Crystal; Theory; Remark; log10 of the forward rate constant in s⁻¹ at 200 °C; log10 of the forward rate constant in s⁻¹ at 300 °C; log10 of the forward rate constant in s⁻¹ at 400 °C; log10(k_rev/s⁻¹) at 300 °C, per site at unit coverages; Base-10 logarithm of the reactive sticking coefficient at 300 °C
elementary step *Al(N(CH₃)₂)2F → *Al(N(CH₃)₂)2 + *F over the Al-terminated RuAl (100) facet; harmonic transition-state theory on rev-vdW-DF2; this method missed its lab check on barriers; 1.0; 3.2; 4.7; 9.9; 0.0